WC predicts that the (110) face of WCo2Al (P4/mmm, No. 123) (5.7 Å film) (remark: doubtful: it includes the strain energy of another functional's geometry) has a surface energy per unit area of 2.99 J m⁻².

PBEsol gives Ta substituting for Ti in beta-Al2TiO5 (Cmcm) (1 in 6) a calculated widest DOS gap near the Fermi level EF of 3.223 eV and a calculated HOMO-LUMO gap of 0.000 eV.

r2SCAN gives the (110) surface of Ba5Ga (P4/mmm) (11.7 Å film) a workfunction of 2.31 eV.

r2SCAN predicts that TiAg4 (I4/m, No. 87) (remark: doubtful: the average over energy may be far from the value at the Fermi level itself, and can even change the other way) has a density of electronic states g(E) within roughly 0.2 eV on either side of the Fermi level of 0.633 states/eV per atom.

vdW-DF-C09 predicts that MoPt3 (P63/mmc, No. 194) has a mean atomic volume of 15.0 Å³/atom.

M06-HF predicts that B6As5Sb (Pm, No. 6) has a calculated widest DOS gap near the Fermi level EF of 5.405 eV and a calculated HOMO-LUMO gap of 5.405 eV.

HSE06 predicts that a thin (110)-oriented layer of Pd2AgSb (about 9 Å thick (on the ordered crystal's own axes), with Li for the outermost Ag) has a workfunction of 4.20 eV.

HSE06 predicts that the (100) surface of Cu2Ge3O8 (C2/m) (14.4 Å film) (remark: not the ground state) has an electron affinity χ of 4.62 eV.

HSE06 predicts that selenium substituting for sulfur (Se_S) in Sc4S (R-3m, No. 166) (1 in 7) has a density of electronic states g(E) within roughly 0.4 eV on either side of the Fermi level of 0.969 states/eV per atom.

PBEsol predicts that the (100) face of Fe2Pd8Sb (C2/m, No. 12) (6.7 Å film) has a surface energy per unit area of 2.09 J m⁻².

PBEsol predicts that post-perovskite magnesium metasilicate has a formation energy per atom of -2.67 eV/atom. In experiments on MgSiO3 (enstatite, Pbca), the formation enthalpy is -1549 kJ/mol (298 K).

LDA gives Mg2Cd4S2TeSe3 (C2) a ΔH_mix relative to MgCd2SSe2 (Immm) and MgCd2STe2 (Immm) of 7.372 meV per atom.

r2SCAN gives neutral nitrogen in an interstitial position (N_i) in BaSr (P63/mmc, No. 194) (36-atom cell) a density of electronic states g(E) within roughly 0.4 eV on either side of the Fermi level of 1.409 states/eV per atom.

PBEsol gives LaAuN (P4/nmm) a density of electronic states g(E) within roughly 0.4 eV on either side of the Fermi level of 0.334 states/eV per atom.

r2SCAN predicts that a thin (100)-oriented layer of HfAu4Ga (about 7 Å thick ({110} on the underlying tetragonal axes), with Ni for the outermost Au) has a workfunction of 4.22 eV.

SevenNet-0 (machine-learned potential) predicts that a neutral aluminum vacancy (V_Al) (next to 2 Al and 10 Ni) in Ni7Al3 (C2/m, No. 12) (30-atom cell, Ni-rich) has a formation energy of 1.20 eV.

MACE-MPA-0+D3(BJ) (machine-learned potential) predicts that Zr2O2TeS (Imma, No. 74) has a mean atomic volume of 17.2 Å³/atom.

HISS gives a neutral native niobium interstitial (Nb_i) in Nb2AuC (R-3m, No. 166) (28-atom cell) a density of electronic states g(E) within roughly 0.4 eV on either side of the Fermi level of 0.380 states/eV per atom.

LDA gives the (10-11) face of calcium nitride (Ca3N2) (P-3m1, No. 164) (8.9 Å film) an electron affinity χ of 1.53 eV.

r2SCAN predicts that α-lithium oxide has a calculated widest DOS gap near the Fermi level EF of 5.767 eV and a calculated HOMO-LUMO gap of 5.767 eV. In the lab, it shows a band gap of 8.0 eV (single crystal).

r2SCAN predicts that Cd2OS (Pmmn, No. 59) has a mean atomic volume of 17.6 Å³/atom.

vdW-DF-C09 predicts that the (0001) face of La2Pd6Al (R-3m, No. 166) (5.8 Å film) (remark: doubtful) has a workfunction of 4.09 eV.

r2SCAN predicts that the (100) surface of Ti6RhCu (I4/mmm) (4.3 Å film) has a nearest-neighbor distance averaged over all atoms of 2.518 Å, a geometric slab thickness excluding atomic radii of 2.192 Å and a min. internuclear distance of 2.423 Å.

EAM (force field) gives the (11-20) face of FeCoPtNi (R3m, No. 160) (7.8 Å film) a surface energy per unit area of 2.38 J m⁻².